Al1 Cu2 Pt1 (#119), (100)-oriented surface, 5.6 Å film by HSE (remark: doubtful: it includes the strain energy of another functional's geometry) → surface energy per unit area 1.61 J/m²
VPt3S8 (P-3m1), Nb substituting for Pt (site 1 of 2), 1 in 9 by rVV10 (remark: doubtful: the run may have ended in a false, metastable or unconverged electronic or spin state) → spin polarization near the Fermi level 61.72 %, total magnetic moment per cell 4.125 Bohr magnetons